First-principles data

According to r2SCAN+rVV10 + harmonic transition-state theory on rescaled r2SCAN geometries and vibrations, interstitial Cl diffusion in hexagonal tantalum disilicide (P6222) (in the slowest direction, along [001]) (remark: not checked against measurements; one saddle of the network is mostly a move of host atoms, with an assumed prefactor; most of the impurity would be trapped at vacancies, so a measured diffusivity would be lower) has a log10 of the diffusivity in m²/s (100 °C) of -19.1, a log10 of the diffusivity in m²/s (400 °C) of -13.8, a log10 of the diffusivity in m²/s (800 °C) of -11.4, an activation energy of diffusion (Arrhenius slope at 400 °C) of 0.87 eV and a log10 of the diffusion prefactor D0 in m²/s (400 °C) of -7.3. At the r2SCAN + harmonic transition-state theory level, He migration by the interstitial mechanism in Al (Fm-3m) (remark: not checked against measurements; rough, as the barrier is comparable to kT; most of the impurity would be trapped at vacancies, so a measured diffusivity would be lower) shows a log10 of the diffusivity in m²/s (100 °C) of -7.7, a log10 of the diffusivity in m²/s (400 °C) of -7.2, a log10 of the diffusivity in m²/s (800 °C) of -6.9, an activation energy of diffusion (Arrhenius slope at 400 °C) of 0.09 eV and a log10 of the diffusion prefactor D0 in m²/s (400 °C) of -6.5. At the PBEsol + harmonic transition-state theory on rescaled r2SCAN geometries and vibrations level, a single O atom inserted into amorphous Ru70Ta30 (mean over cells, no tunneling) (remark: not checked against measurements; the glass itself settled at a site, which makes this unsure; a most stable site has a host atom moved to another place, and a lower one may have been missed; for H in metallic glasses such barriers are mostly above the measured ones; a learned potential made the glass; may be off by several orders of magnitude) shows a log10 of the diffusivity in m²/s (25 °C) of -40.1 and a log10 of the diffusivity in m²/s (100 °C) of -33.4. At the RPBE + harmonic transition-state theory on rescaled r2SCAN geometries and vibrations level, interstitial F diffusion in trigonal diniobium nitride (P-31m) (in the fastest direction, within the (001) plane) (remark: not checked against measurements; the barrier for three-dimensional diffusion is at rougher settings; one hop wasn't confirmed by a DFT saddle, so a barrier may be higher) shows a log10 of the diffusivity in m²/s (100 °C) of -13.5, a log10 of the diffusivity in m²/s (400 °C) of -10.5, a log10 of the diffusivity in m²/s (800 °C) of -9.1, an activation energy of diffusion (Arrhenius slope at 400 °C) of 0.50 eV and a log10 of the diffusion prefactor D0 in m²/s (400 °C) of -6.7. At the PBEsol + harmonic transition-state theory on rescaled r2SCAN geometries and vibrations level, interstitial F diffusion in hexagonal AlTi2N (P63/mmc) (in the fastest direction, within the (001) plane) (remark: not checked against measurements; one saddle of the network is mostly a move of host atoms, with an assumed prefactor) shows a log10 of the diffusivity in m²/s (100 °C) of -21.3, a log10 of the diffusivity in m²/s (400 °C) of -14.6, a log10 of the diffusivity in m²/s (800 °C) of -11.4, an activation energy of diffusion (Arrhenius slope at 400 °C) of 1.13 eV and a log10 of the diffusion prefactor D0 in m²/s (400 °C) of -6.1. At the r2SCAN+rVV10 + harmonic transition-state theory on rescaled r2SCAN geometries and vibrations level, interstitial S diffusion in orthorhombic dimolybdenum carbide (Pbcn) (at rest S takes a site of C and pushes that atom out, in the fastest direction, along [001]) (remark: not checked against measurements; the lowest interstitial has a host atom off its site, which may take a high barrier to reach; in the undisturbed crystal it would dissolve less, bind to vacancies more strongly and perhaps move faster; one saddle of the network is mostly a move of host atoms, with an assumed prefactor; most of the impurity would be trapped at vacancies, so a measured diffusivity would be lower; reaching this path from the most stable site may cost more) shows a log10 of the diffusivity in m²/s (100 °C) of -22.4, a log10 of the diffusivity in m²/s (400 °C) of -15.4, a log10 of the diffusivity in m²/s (800 °C) of -12.2, an activation energy of diffusion (Arrhenius slope at 400 °C) of 1.15 eV and a log10 of the diffusion prefactor D0 in m²/s (400 °C) of -6.9. At the PBEsol + harmonic transition-state theory on rescaled r2SCAN geometries and vibrations level, interstitial F diffusion in tetragonal ruthenium dioxide (P42/mnm) (in the slowest direction, within the (001) plane) (remark: not checked against measurements; run without spin, though r2SCAN would give the crystal moments; one saddle of the network is mostly a move of host atoms, with an assumed prefactor; an unconverged hop may be higher; a lower path may have been missed; most of the impurity would be trapped at vacancies, so a measured diffusivity would be lower) shows a log10 of the diffusivity in m²/s (100 °C) of -22.1, a log10 of the diffusivity in m²/s (400 °C) of -15.7, a log10 of the diffusivity in m²/s (800 °C) of -12.8, an activation energy of diffusion (Arrhenius slope at 400 °C) of 1.06 eV and a log10 of the diffusion prefactor D0 in m²/s (400 °C) of -7.8. At the PBEsol + harmonic transition-state theory on rescaled r2SCAN geometries and vibrations level, interstitial I diffusion in cubic cobalt monosilicide (P213) (at rest I takes a site of Si and pushes that atom out) (remark: not checked against measurements; the small cell strains the interstitial, raising its energy; the small cell strains the saddle, raising its energy; one saddle of the network is mostly a move of host atoms, with an assumed prefactor; most of the impurity would be trapped at vacancies, so a measured diffusivity would be lower) shows a log10 of the diffusivity in m²/s (100 °C) of -43.5, a log10 of the diffusivity in m²/s (400 °C) of -27.6, a log10 of the diffusivity in m²/s (800 °C) of -20.3, an activation energy of diffusion (Arrhenius slope at 400 °C) of 2.63 eV and a log10 of the diffusion prefactor D0 in m²/s (400 °C) of -7.9. According to RPBE + harmonic transition-state theory on rescaled r2SCAN geometries and vibrations, a single Cl atom inserted into amorphous Ta50N32O18 (mean over cells, no tunneling) (remark: not checked against measurements; a cell of the glass isn't fully settled; the settled glass's own saddles weren't calculated, which makes the barrier unsure; a most stable site has a host atom moved to another place, and a lower one may have been missed; an unconverged hop may be higher; leaves out a cell with no converged saddle; for H in metallic glasses such barriers are mostly above the measured ones; a learned potential made the glass; may be off by several orders of magnitude) has a log10 of the diffusivity in m²/s (25 °C) of -80.1, a log10 of the diffusivity in m²/s (100 °C) of -65.4 and a log10 of the diffusivity in m²/s (400 °C) of -39.4. According to r2SCAN+rVV10 + harmonic transition-state theory on rescaled r2SCAN geometries and vibrations, interstitial S diffusion in hexagonal tungsten carbide (P-6m2) (at rest S takes a site of C and pushes that atom out, in the slowest direction, along [001]) (remark: not checked against measurements; the small cell strains the saddle, raising its energy; a lower path may have been missed; most of the impurity would be trapped at vacancies, so a measured diffusivity would be lower) has a log10 of the diffusivity in m²/s (100 °C) of -76.0, a log10 of the diffusivity in m²/s (400 °C) of -45.3, a log10 of the diffusivity in m²/s (800 °C) of -31.1, an activation energy of diffusion (Arrhenius slope at 400 °C) of 5.10 eV and a log10 of the diffusion prefactor D0 in m²/s (400 °C) of -7.1. At the RPBE + harmonic transition-state theory on rescaled r2SCAN geometries and vibrations level, F migration by the interstitial mechanism in MoP (P-6m2) (in the fastest direction, along [001]) (remark: not checked against measurements) shows a log10 of the diffusivity in m²/s (100 °C) of -34.9, a log10 of the diffusivity in m²/s (400 °C) of -21.7, a log10 of the diffusivity in m²/s (800 °C) of -15.7, an activation energy of diffusion (Arrhenius slope at 400 °C) of 2.18 eV and a log10 of the diffusion prefactor D0 in m²/s (400 °C) of -5.4.